At the BEEF-vdW level, MgThI2Br4 (C2/m) (remark: doubtful) shows an effective mass of electrons of 7.51 m_e.
At the PBEsol+DMFT level, AgCr2BiCl8 (I422) (remark: not the ground state) shows a highest long-lived on-site d-electron moment in the paramagnetic (PM) phase of 3.981 μ_B and a largest instantaneous d-shell moment m_inst of 4.037 μ_B.
At the GGA-PBEsol level, orthorhombic Ti₅Ga (Cmmm) (under uniaxial strain of +3% in the [001] direction) shows a density of states within about 0.2 eV of the Fermi energy of 1.294 states/eV per atom, an E_strained − E_unstrained of 3.639 meV atom⁻¹ and an axial stress under uniaxial loading (tensile positive) of 2.313 GPa.
At the GGA-PBEsol level, monoclinic Nb₆C₂O₃N (Cm) shows a density of states within about 0.4 eV of the Fermi energy of 0.378 states/eV per atom, a G_H of 132.3 GPa, an isotropic Young's modulus in the Voigt–Reuss–Hill (VRH) scheme of 340.9 GPa, a maximum zone-centre vibrational frequency of the computational cell of 711.5 1/cm, a mixing energy relative to Nb₃CN₂ and Nb₃CO₂ in the Amm2 structure of -24.49 meV atom⁻¹ and a Poisson's ratio from the Hill-averaged bulk and shear moduli of 0.288.
According to vdW-DF2, cubic indium antimonate (F-43m) (remark: without LO-TO splitting) has a highest Γ-point phonon frequency of 820 1/cm.
At the PET-OMat-S (machine-learned potential) level, Zr4Ta4SiGe3 (I4mm) shows a cell volume per atom of 18.7 A^3/atom.
According to revM06, rhombohedral GdRhH₆ (R-3m) has a net magnetic moment μ of 0.88 μB per atom.
According to r²SCAN, GeTiO4 (Pmc21) has a calculated electronic band gap of 3.17 eV.
At the GGA-PBEsol level, orthorhombic CsPS₃ (Immm) (remark: without LO-TO splitting) shows a highest Γ-point phonon frequency of 652 1/cm.
At the PET-OMAD-S (machine-learned potential) level, cubic IrRhAgGa (F-43m) shows a speed of sound (longitudinal, polycrystalline) of 4.511 km s⁻¹, a polycrystalline shear wave velocity of 1.943 km s⁻¹ and a Debye temperature from elastic wave velocities of 268.9 K.
At the PBEsol+D3(BJ) level, SrCu2SiS4 (I-42m) shows a cell volume per atom of 18.4 A^3/atom.
At the r²SCAN level, monoclinic InGa₂PAs₂ (Cm) shows a calculated electronic band gap of 0.81 eV.